Computed values

Crystal; Symmetry; Case; Theory; Remark; Nearest-neighbor Si–O distance [Å]; Silicon–oxygen separation for the 2nd to 3rd closest neighbouring oxygen atoms [Å]; Separation between silicon and its 4th closest neighboring oxygen atom [Å]
rhombohedral ZnInGaO4; R3m; point defect Si_i, ordered model, charge +4; r2SCAN meta-GGA; its structure depends on the supercell's size; 1.65; 1.66; 1.67